{"compound": "Li2H6S3O", "space_group": "Cm", "method": "MACE-MPA-0+D3(BJ) (machine-learned potential)", "remark": "doubtful: the cell and its end members may not have kept one structure", "mixing energy relative to LiH3O2 and LiH3S2 in the C2/m structure [meV per atom]": 70.08}
{"compound": "LiH3SO", "space_group": "C2/m", "method": "PBEsol+D3", "remark": "doubtful: it includes the strain energy of another functional's geometry", "mixing energy relative to LiH3O2 and LiH3S2 in the C2/m structure [meV per atom]": 74.56}